Computed values

DFT-r2SCAN predicts that a Si dangling bond (backed by three N) after Cl addition, near the interface of Si3N4 on the polar faces of Al0.25Ga0.75N (1.0 Å into the amorphous Si3N4 from interface 2, the N face, (000-1), of Al0.25Ga0.75N against Si3N4) (remark: one site in one model; the site was built around H, so may be tight; a lower structure may be missing; not checked against measurements) has a passivation energy referenced to molecular Cl2 (negative = exothermic, EF at mid-gap of Al0.25Ga0.75N) of -1.45 eV and a passivation energy ΔE_pass with HCl as precursor and 1/2 H2 as by-product (negative = exothermic), EF at midgap of Al0.25Ga0.75N of -0.49 eV.